Simulation summary

We ran MS2 on CaFeOS (Cmc21) (remark: doubtful: it includes the strain energy of another functional's geometry) and found that its formation energy is -1.76 eV/atom. We ran MACE-MPA-0+D3(BJ) (machine-learned potential) on Zr₅SiN₈ (R3̄m) and found that its formation energy is -1.38 eV/atom. When LaSrAlTiO₆ (F4̄3m) is calculated with DFT (PBEsol), the formation energy is -3.36 eV/atom. We ran r2SCAN meta-GGA on cubic double perovskite MgSr₂TeO₆ and found that its formation energy is -2.55 eV/atom.